Calculated properties

Compound	Space group	System	Functional	Result
barium copper sulfur fluoride	P4/nmm, #129	-	r²SCAN+D3(BJ)	average electron effective mass 0.48 m_0
Zr4Al2CN	P-3m1, #164	+2.4% biaxial strain in the (0001) plane	optB88-vdW	N(E) within ~0.2 eV of E_F 0.314 states/eV per atom